[RPBE-D3//r²SCAN+rVV10] dicobalt hexacarbonyl tert-butylacetylene adsorbed on bare rutile SnO2(110), coverage 0.78 per nm², intact (remark: not checked against measurements; depends on the slab's thickness): electronic adsorption energy ΔE_ads, exothermic negative = -0.91 eV
[rev-vdW-DF2] SiH2Cl2 adsorbed at the bare (100) facet of ZrN, coverage 0.73 per nm², intact (remark: the same calculation in r2SCAN+rVV10 missed its lab check; at best metastable, as a reacted form is lower in r2SCAN+rVV10): electronic adsorption energy ΔE_ads, exothermic negative = -2.11 eV
[RPBE//rev-vdW-DF2] AlCl3 adsorbed on the Al-terminated (001) face of θ-CuAl2 after iodine preadsorption to 6.8 atoms per nm², 1.46 nm² cell (remark: the same calculation in rev-vdW-DF2 missed its lab check on clean surfaces; the surface itself rearranges): adsorbate binding energy (negative = attractive) = -0.05 eV
[r²SCAN+rVV10//rev-vdW-DF2] NO(ads) on Ru(0001) at a preadsorbed hfac coverage of 1.3 nm⁻², 1.59 nm² cell, hfac: hexafluoroacetylacetonate (remark: the same calculation in rev-vdW-DF2 missed its lab check on clean surfaces): adsorbate binding energy (negative = attractive) = -2.94 eV
[r²SCAN+rVV10//rev-vdW-DF2] PH3 adsorbed on the Rh (100) facet (remark: the same calculation in rev-vdW-DF2 missed its lab check): adsorbate binding energy (negative = attractive) = -2.01 eV
[RPBE//rev-vdW-DF2] SiH3N(CH3)2 adsorbed on Si-terminated C54-TiSi2(111) precovered with 3.7 N(CH3)2 per nm², 1.36 nm² cell (remark: the same calculation in rev-vdW-DF2 missed its lab check on clean surfaces; an adsorbed state may be short-lived; it may split as it lands): adsorbate binding energy (negative = attractive) = 0.26 eV
[ωB97M-V//r²SCAN+rVV10] XeF2 adsorbed on GaN(0001), with NH2 on three in four of the top Ga atoms and NH3 on the rest, coverage 0.95 per nm², intact (remark: not checked against measurements; the slab has an unscreened polarization field; at best metastable, as a reacted form is lower in r2SCAN+rVV10): electronic adsorption energy ΔE_ads, exothermic negative = -0.34 eV
[rev-vdW-DF2] Mo((CH3)3CN)2Cl2 adsorbed on Mo(110) precovered with 11.4 H per nm², 1.75 nm² cell (remark: this method missed its lab check on clean surfaces): adsorbate binding energy (negative = attractive) = -4.23 eV
[vdW-DF2] SOCl2 on Ir(111) precovered with 0.25 ML O in fcc sites, (2×2) cell, coverage 0.98 per nm², intact (remark: not checked against measurements; at best metastable, as a reacted form is lower in r2SCAN+rVV10): electronic adsorption energy ΔE_ads, exothermic negative = -0.60 eV
[HSE06-D3//r²SCAN+rVV10] pyridine adsorbed on fluorinated wurtzite ZnO(0001), with 5.6 bridging F per nm², coverage 0.92 per nm², intact (remark: not checked against measurements; the slab has an unscreened polarization field; a bond of the surface opens): electronic adsorption energy ΔE_ads, exothermic negative = -1.50 eV
[optB88-vdW//rev-vdW-DF2] atomic I adsorbed on Al/Ir-terminated IrAl(110) precovered with 4.9 I per nm², 1.02 nm² cell (remark: the same calculation in rev-vdW-DF2 missed its lab check on clean surfaces): adsorbate binding energy (negative = attractive) = -2.37 eV, ΔΔE_ads vs. clean surface (positive = weaker binding) = 0.47 eV
[RPBE//rev-vdW-DF2] WO2F2 adsorbed on Si-terminated tetragonal WSi2(112) precovered with 4.8 O per nm², 1.24 nm² cell (remark: the same calculation in rev-vdW-DF2 missed its lab check on clean surfaces; the surface itself rearranges): adsorbate binding energy (negative = attractive) = -1.85 eV, ΔΔE_ads vs. clean surface (positive = weaker binding) = -0.05 eV